DFT results

* palladium indium silicide Pd2InSi [P21/c]: DFT (r2SCAN) mean atomic volume 16.8 Å^3/atom
* YScGa2 [Amm2]: DFT (r2SCAN) K0 76 GPa
* NiPt9Ga2 intermetallic [P4/mmm]: DFT (r2SCAN) Ni-projected spin moment magnitude from a calculation with spin-orbit coupling 1.08 μB
* Cs2Ge2O7Sn2 [P-3m1]: r2SCAN + spin-orbit coupling spin splitting of the valence band 0.00 meV, VB spin-splitting coefficient α 0.00 eV Å, spin-splitting energy ΔE (CB) 0.00 meV, spin-splitting strength α in the conduction band 0.00 eV Å